few-layer MoSe2 (N = 3, stacking order AbA BcB CbC) (site letters run upward through the stack, cations lowercase and anions uppercase) was studied in optB86b-vdW (remark: not checked against measurements), where its Δz between the facing atomic planes of layers 1 and 2 (bottom layer = 1) equals 3.169 angstrom and its Δz between the facing atomic planes of layers 2 and 3 (bottom layer = 1) equals 3.175 angstrom.

Within r2SCAN on HSE06 geometries, N on O's site next to a vacancy of O in alpha-Al2O3 (R-3c) (charge +2, spin 1/2, about C1 symmetry, nucleus: Al with 4 O at 1.80 to 1.92 Å and 1 N at 1.92 Å, 1.92 Å from the atom with the most spin) is found to have an e²qQ/h of ²⁷Al of 9.67 MHz and a net spin within the atom's Voronoi cell of -0.007 electrons.

Within r2SCAN+rVV10//rev-vdW-DF2, adsorbed SiHCH3 on the Ni-terminated (100) surface of δ-Ni2Si (axis convention b < a < c) (remark: the same calculation in rev-vdW-DF2 missed its lab check) is found to have a formation energy E_f with respect to gaseous CH4, SiH4 and H2 of -1.29 eV.

the gas-phase dissociative ionization e⁻ + Si(NH2)(NMe2)2 → Si(NH2)(NMe2)⁺ + NMe2 + 2 e⁻ was studied in r2SCAN-D4//ωB97X-D3(BJ) (remark: not checked against measurements), where its 0 K thermochemical threshold energy equals 9.53 eV.

SiFI2* -> SiFI* + I* on IrSi(011) with Si termination, in the b < a < c setting was studied in RPBE//rev-vdW-DF2 (remark: not checked against measurements), where its energy of reaction with all species adsorbed separately equals -0.74 eV.

Within r2SCAN+rVV10, a Hf atom (bonded to 4 I, and to O and 2 Ir of the surface) of intact adsorbed HfI4 on Ir(111), with a quarter layer of O in fcc hollows (2×2) (coverage 0.98 per nm²) (remark: partly dissociated, with a bond stretched by over 18%; at best metastable, as a reacted form is lower; a bond of the surface opens) is found to have a d_min(Hf–I) of 2.77 angstrom, a Hf-I bond length (max) of 3.28 angstrom, an adsorbate–substrate bond distance d(Hf–O) of 1.86 angstrom, a min. Hf-Ir bond length (to surface) of 2.72 angstrom, a d_max(Hf–Ir_surf) of 2.97 angstrom and a Δz above the uppermost heavy atom of the adsorbate-free surface of 1.2 angstrom.

The band of the rock of CH3 bonded to C (mixed with the C-C stretch of CH3 bonded to C; the higher in wavenumber of 2 such; one mode per cell) at the reacting site after the step Si-H* + Hf(NEtMe)4 → Si-NEtMe* + HfH(NEtMe)3 on H-saturated Si(100)-2×1 (two H per dimer, one on each Si) (simulation cell of 1.2 nm²) was studied in DFT-PBEsol (remark: the product may have lower forms), where its harmonic wavenumber equals 1052 cm⁻¹.

N_{i} in monoclinic gallia (charge 0, spin 1/2, about C1 symmetry, nucleus: O with 3 Ga at 1.83 to 1.97 Å, 3.63 Å from the atom with the most spin) was studied in DFT-HSE06, where its ¹⁷O principal hyperfine coupling constant (smallest in magnitude) equals -6.40 MHz, its oxygen-17 hyperfine interaction tensor eigenvalue with the middle absolute value equals -6.42 MHz, its ¹⁷O A-tensor eigenvalue of largest magnitude equals -12.5 MHz and its core spin-polarisation contribution to A_iso(¹⁷O) equals 1.36 MHz.

Y-doped layered hexagonal GaN (25% of cation sites, layers held flat) (zero pressure, one Ga36Y12N48 SQS) was studied in r2SCAN+rVV10 (remark: not checked against measurements), where its a equals 3.478 angstrom and its c equals 4.764 angstrom.

Sb-doped wurtzite AlN with Sb on 33.3% of cation sites (zero pressure, one Al32Sb16N48 SQS) was studied in r2SCAN+rVV10 (remark: this method missed its lab check; the gap is narrow, which makes responses unsure), where its high-frequency dielectric constant perpendicular to the c axis equals 9.31 and its ion-clamped dielectric constant parallel to c equals 8.33.

wurtzite-phase ZnO ((0001) film, +3% biaxial strain, lowest-barrier unconstrained switching path found, 48 f.u.) was studied in HSE06 on r2SCAN+rVV10 geometries, where its calculated band gap (at the transition state) equals 2.60 eV.

Ge substituting for Mo at the unstable stacking fault for 1/2[1-11] slip on (110) in molybdenum (Im-3m) was studied in RPBE on r2SCAN geometries (remark: not checked against measurements), where its segregation energy at the site closest to the fault plane (negative = bound) equals -0.669 eV.